At the DFT-r2SCAN level, La2IrPtZn [P4/nmm] shows an average interband ε₂ between 800 and 2500 nm of 32.

According to DFT-r2SCAN, orthorhombic MgZrIn [Amm2, orthorhombic] has an average interband ε₂ between 800 and 2500 nm of 31.

According to DFT-r2SCAN, orthorhombic Pd4AgGa [Cmmm, orthorhombic] has an average interband ε₂ between 800 and 2500 nm of 32.

According to DFT-r2SCAN, ZrCuP [I4/mmm] has an average interband ε₂ between 800 and 2500 nm of 21.

According to DFT-r2SCAN, tetragonal Pd15Cu4Au [P4/mmm, tetragonal] has an average interband ε₂ between 800 and 2500 nm of 36.

At the DFT-r2SCAN level, tetragonal BaPdSn2Ge [I4mm, tetragonal] shows an average interband ε₂ between 800 and 2500 nm of 31.

At the DFT-r2SCAN level, tetragonal YCo2Sb2 [I4/mmm, tetragonal] shows an average interband ε₂ between 800 and 2500 nm of 21.

According to DFT-r2SCAN, orthorhombic MgSi [Cmcm, orthorhombic] has an average interband ε₂ between 800 and 2500 nm of 15.